DFT results

At the LDA level, InSb (indium antimonide) (R3̄m) (using the AlSb cell parameters) shows a calculated band gap of 0.00 eV. Measurements on unstrained InSb (sphalerite, F-43m) find a band gap of 0.17 eV (300 K, direct).